Computed values

Cl at the Σ9 (114)[11̄0] symmetric tilt boundary in body-centred cubic W (number of solute atoms per unit GB area = 1.17 nm⁻²) was studied in r²SCAN (remark: this method missed its lab check), where its min. E_seg, E(most stable segregation site) − E(most stable site in bulk W) equals -3.21 eV.